First-principles data

Task: estimate the HSE06 + spin-orbit coupling result for electrons in CaGa2As2 [P63/mmc].
Answer: Seebeck coefficient S at T = 600 K and doping concentration 1e+18 cm⁻³ -470 μV/K, Seebeck coefficient S at T = 600 K and doping concentration 1e+19 cm⁻³ -321 μV/K, Seebeck coefficient S at T = 600 K and doping concentration 1e+20 cm⁻³ -168 μV/K and Seebeck coefficient S at T = 600 K and doping concentration 1e+21 cm⁻³ -88 μV/K

Q: What does r2SCAN+rVV10 give for SnSe2 [I-42d]?
A: The cv at 298 K is 0.258 kJ/(kg K).